DFT results

Task: estimate the DFT (PBE) result for a two-dimensional structure of ordered SnGePI₀.₅Br₀.₅ (in-plane εxx = εyy = -0.75%).
Answer: calculated band gap 0.89 eV

Q: What does PET-OMat-S (machine-learned potential) give for SrHfO₃ in Pnma, orthorhombic ((001) in-plane biaxial strain of +3.6%)?
A: The volume is 14.5 Å³ per atom.

Task: estimate the WC result for La₂CoCuSb₄ in P4̄m2, tetragonal (remark: doubtful: it includes the strain energy of another functional's geometry).
Answer: energy of formation -0.62 eV per atom

Q: What does DFT (PBEsol) give for VGe₃ in Pm3̄n, cubic (uniaxially strained by +0.75% along [111])?
A: The density of states within about 0.2 eV of the Fermi level is 0.551 states/eV per atom, the largest spin moment on one atom is 1.303 μB, the energy relative to the unstrained cell is -0.065 meV/atom and the uniaxial stress, positive in tension is -0.087 GPa.